ωB97M-V/C-PCM//B3LYP-D4 gives bond-breaking attack by aqueous F⁻ on the Si–O bond of the Sn-silicate model cluster SiF3–OSn(OH)3 (3 additional explicit water molecules, 1 M etchant, associative mechanism) (remark: this method missed its lab check; the metal has fewer neighbors than in many solids, so may react far more easily than its film; the metal may hold too few waters; forms with a further bridge, which can be much lower, were left out) a Gibbs free energy barrier at 25 °C (largest rise from the reactants or any preceding minimum) of 32.4 kJ/mol and a log10 of the pseudo-first-order Eyring rate constant per bond in s⁻¹ at 25 °C and 1 mol/L etchant of 7.1.
PBE0-D3(BJ)/SMD//B3LYP-D4 gives aqueous Si-N acid hydrolysis of Si(NH2)3-NH2 (SiN cluster model) with H3O⁺ (cluster-continuum, 1 added explicit waters, etchant at 1 M, addition–elimination via an adduct) (remark: this method missed its lab check; with so few waters the barrier may be far off; ωB97M-V's Si-N barriers are far below those from measured etch rates) a Gibbs free energy barrier at 25 °C (largest rise from the reactants or any preceding minimum) of 35.6 kJ/mol and a log10 of the pseudo-first-order Eyring rate constant per bond in s⁻¹ at 25 °C and 1 mol/L etchant of 6.6.
PBE0-D3(BJ)/SMD//B3LYP-D4 gives the reaction in which H2PO4⁻ cleaves the B–O bond of the borosilicate glass model fragment B(OH)F-OSi(OH)3 in an aqueous medium (3 additional explicit water molecules, 1 M etchant, associative mechanism) (remark: this method missed its lab check) a Gibbs free energy barrier at 25 °C (largest rise from the reactants or any preceding minimum) of 42.1 kJ/mol and a log10 of the pseudo-first-order Eyring rate constant per bond in s⁻¹ at 25 °C and 1 mol/L etchant of 5.4.
LC-ωPBE-D3(BJ)/SMD//B3LYP-D4 gives the reaction in which peracetic acid oxidizes the Si–Ge bond of the SiGe model cluster Si(GeH3)(OH)F–GeH3 in water (3 additional explicit water molecules, 1 M etchant, stepwise oxidation) (remark: this method missed its lab check; ωB97M-V's barriers for Ge and SiGe are far above those from measured etch rates) a Gibbs free energy barrier at 25 °C (largest rise from the reactants or any preceding minimum) of 83.6 kJ/mol and a log10 of the pseudo-first-order Eyring rate constant per bond in s⁻¹ at 25 °C and 1 mol/L etchant of -1.9.
r2SCAN-D4/SMD//B3LYP-D4 gives Si-Ge bond oxidation of the SiGe model cluster Si(GeH3)2(OH)-GeH3 by aqueous peroxyacetic acid/HF (extra explicit H2O: 3, etchant: 1 M and preassociated, oxidation: multistep) (remark: this method missed its lab check; ωB97M-V's barriers for Ge and SiGe are far above those from measured etch rates) a Gibbs free energy barrier at 25 °C (largest rise from the reactants or any preceding minimum) of 65.5 kJ/mol and a log10(k_Eyring/s⁻¹) per bond at 25 °C with 1 mol/L pre-associated etchant of 1.3.
r2SCAN-D4/SMD//B3LYP-D4 gives aqueous Sn-O scission with F⁻ as the etching species (SnF3-OSn(OH)3 cluster for SnO2) (3 added explicit waters, c(etchant) = 1 mol/L, via initial addition of the new group to the metal) (remark: this method missed its lab check; rough, as its top isn't a saddle; the metal has fewer neighbors than in many solids, so may react far more easily than its film; the metal may hold too few waters; ωB97M-V's barriers on metals are below measured ones; forms with a further bridge, which can be much lower, were left out) a Gibbs free energy barrier at 25 °C (largest rise from the reactants or any preceding minimum) of 81.7 kJ/mol and a log10 of the pseudo-first-order Eyring rate constant per bond in s⁻¹ at 25 °C and 1 mol/L etchant of -1.5.
ωB97M-V/SMD//B3LYP-D4 gives the water-induced splitting of the Si–N linkage of Si(NH2)2(OH)-NH2 (a molecular model of silicon nitride) in aqueous media (3 further explicit waters, in pure water, a second alternative to the lowest path found, associative path) (remark: this method missed its lab check; ωB97M-V's Si-N barriers are far below those from measured etch rates) a Gibbs free energy barrier at 25 °C (largest rise from the reactants or any preceding minimum) of 62.9 kJ/mol.
ωB97M-V/C-PCM//B3LYP-D4 gives the aqueous cleavage of the Si-O bond of Si(OPO(OH)2)(OSiH3)2-OSiH3 (a cluster model of SiO2) by H3PO4 (3 additional explicit H₂O, etchant at 1 mol L⁻¹, alternative pathway (associative) rather than the lowest found) (remark: this method missed its lab check) a Gibbs free energy barrier at 25 °C (largest rise from the reactants or any preceding minimum) of 59.9 kJ/mol.
LC-ωPBE-D3(BJ)/SMD//B3LYP-D4 gives the aqueous cleavage of the Si-O bond of Si(OH)3-OPO(OH)2 (a cluster model of phosphosilicate glass) by HF with H3PO4 (reactants plus 3 explicit H2O, preformed etchant complex conc. 1 M, associative mechanism, alt. to lowest path found) (remark: this method missed its lab check) a Gibbs free energy barrier at 25 °C (largest rise from the reactants or any preceding minimum) of 47.9 kJ/mol.
PBE0-D3(BJ)/SMD//B3LYP-D4 gives H3PO4-promoted Si–N hydrolysis of the silicon nitride model cluster SiF3-NHSiF3 in water (3 additional explicit water molecules, 1 M etchant, associative mechanism) (remark: this method missed its lab check; ωB97M-V's Si-N barriers are far below those from measured etch rates) a Gibbs free energy barrier at 25 °C (largest rise from the reactants or any preceding minimum) of 43.5 kJ/mol and a log10 of the pseudo-first-order Eyring rate constant per bond in s⁻¹ at 25 °C and 1 mol/L etchant of 5.2.
ωB97M-V/C-PCM//B3LYP-D4 gives the reaction Si(SiH3)(OH)2-SiH3 + OH⁻ (Si-Si cleavage, aqueous, Si cluster model) (no additional explicit H2O molecules, 1 mol/L etchant, associative route) (remark: this method missed its lab check; with so few waters the barrier may be far off) a Gibbs free energy barrier at 25 °C (largest rise from the reactants or any preceding minimum) of 47.8 kJ/mol and a log10 of the pseudo-first-order Eyring rate constant per bond in s⁻¹ at 25 °C and 1 mol/L etchant of 4.4.
LC-ωPBE-D3(BJ)/SMD//B3LYP-D4 predicts that aqueous-phase scission of the niobium–oxygen bond in NbO(OH)2-ONbO(OH)2 (a molecular model for Nb2O5) by the OH⁻ ion (hydrolysis reaction, 3 additional explicit waters, etchant concentration 1 mol/L) (remark: this method missed its lab check; rough, as its top isn't a saddle; the metal has fewer neighbors than in many solids, so may react far more easily than its film; the metal may hold too few waters; ωB97M-V's barriers on metals are below measured ones; forms with a further bridge, which can be much lower, were left out) has a Gibbs free energy barrier at 25 °C (largest rise from the reactants or any preceding minimum) of 25.1 kJ/mol and a log10 of the pseudo-first-order Eyring rate constant per bond in s⁻¹ at 25 °C and 1 mol/L etchant of 8.4.